According to r2SCAN+rVV10, a surface N atom (bonded to 2 H and 2 Si; donating an H bond to Cl; 1.0 Å below the adsorbate-free surface's top heavy atom) beside reacted HCl (split into Cl (with no bond to the surface) and H (on N)) on amorphous Si3N4 with NH2 and NH surface densities of 4.3 and 4.3 nm⁻², respectively (surface coverage 0.86 nm⁻²) (remark: one small patch, and a learned potential made the glass; the surface is metastable, as it has a lower form; other products may be lower) has a N-H bond length (min) of 1.02 Å, a maximum N–H bond length of 1.05 Å, a N-Si bond length (min) of 1.85 Å, a maximum N–Si bond length of 1.86 Å and a donated H-bond length (H···Cl) of 2.10 Å.

According to r2SCAN+rVV10, a surface N atom (bonded to 3 H and Al; donating 2 H bonds to N, donating an H bond to O; 0.1 Å below the adsorbate-free surface's top heavy atom) beside reacted HCOOH (split into CHO2 (with no bond to the surface) and H (on N)) on AlN(0001), with NH2 on three in four of the top Al atoms and NH3 on the rest (coverage 1.00 per nm²) (remark: the slab has an unscreened polarization field; other products may be lower) has a N-H bond length (min) of 1.02 Å, a maximum N–H bond length of 1.05 Å, a nitrogen–aluminum bond length of 1.91 Å, a shortest donated H···N hydrogen-bond length of 1.79 Å and a donated H-bond length (H···O) of 1.72 Å.